Simulation summary

DD-PBE0 on HSE06 geometries predicts that Si on Zr's site next to Si on Zr's site in monoclinic ZrO2 in P21/c (charge +1, spin 1/2, about C1 symmetry, nucleus: Zr with 7 O at 2.04 to 2.37 Å, 2.16 Å from the atom with the most spin) (remark: the isotropic part is numerically unsure by about 3 MHz; the isotropic part lacks core polarization) has an isotropic ⁹¹Zr hyperfine coupling a of 8.23 MHz.

hybrid DFT (HSE06) gives a Sc–Sc defect pair (Sc(Hf)–Sc(Hf)) in Hf1 O4 Zr1 in Pc, No. 7 (polar orthorhombic phase, Hf and Zr in alternate (001) planes, charge -1, spin 1/2, about C1 symmetry, nucleus: Zr with 7 O at 2.04 to 2.25 Å, 2.25 Å from the atom with the most spin) (remark: this charge is never the stable one; the isotropic part is numerically unsure by about 3 MHz; the isotropic part lacks core polarization) an isotropic ⁹¹Zr hyperfine coupling a of 9.58 MHz.